HgP2 (space group Cm) by r²SCAN+SOC (remark: doubtful) -> m$_e$* 0.26 m0